DFT results

| Crystal | Symmetry | Method | Result |
|---|---|---|---|
| BeNaP | P6₃/mmc, no. 194 | r²SCAN | density 2.04 g/cm³; energy above competing phases -111 meV/atom; cohesive energy 3.34 eV/atom |
| Rb₂S₇Sb₄ | P-1, no. 2 | r2SCAN+rVV10 | density 3.72 g/cm³; energy above competing phases 14 meV/atom; cohesive energy 3.30 eV/atom |
| monoclinic Cl₆Na₃Y | P2₁/c, no. 14 | r2SCAN+rVV10 | density 2.55 g/cm³; energy above competing phases 5 meV/atom; cohesive energy 3.92 eV/atom |
| NiAs-type SbTi | - | rev-vdW-DF2 | density 6.45 g/cm³; energy above competing phases 14 meV/atom; states at Fermi level 0.95 per eV per atom |
| AlO₆Ru₂ | P321, no. 150 | r²SCAN | density 6.11 g/cm³; energy above competing phases 23 meV/atom; cohesive energy 5.39 eV/atom; states at Fermi level 0.17 per eV per atom |
| CuHg2GaS4 | I-42m | r²SCAN | density 6.24 g/cm³; energy above competing phases 33 meV/atom; cohesive energy 2.88 eV/atom |
| Co₄MnPb₆ | Cm, no. 8 | r²SCAN | density 10.85 g/cm³; energy above competing phases 381 meV/atom; cohesive energy 3.21 eV/atom; states at Fermi level 0.45 per eV per atom |
| Rh2As | Fm-3m | r²SCAN | density 10.11 g/cm³; energy above competing phases -120 meV/atom; cohesive energy 5.10 eV/atom; states at Fermi level 0.34 per eV per atom |